DFT results

LDA predicts that a nanosheet of MnS2 (space group P63mc) (2 monolayers) has an electronic density of states near the Fermi level (within about 0.2 eV) of 0.516 states/eV per atom, a degree of spin polarisation around EF of -16.87 % and a maximum atom-resolved spin moment of 2.567 μ_B.
LDA predicts that the (11-20) surface of InGeTe2 (space group R-3m) (6.4 Å film) has an electronic density of states near the Fermi level (within about 0.2 eV) of 0.378 states/eV per atom.
r2SCAN predicts that a (110) film of HfTi2Se (about 10 Å thick (on the ordered crystal's own axes), with Mo for the outermost Ti) has an electronic density of states near the Fermi level (within about 0.2 eV) of 0.716 states/eV per atom.
HSE06 predicts that the (110) surface of TiMo2 (space group I4/mmm) (6.6 Å film) has an electronic density of states near the Fermi level (within about 0.2 eV) of 0.827 states/eV per atom.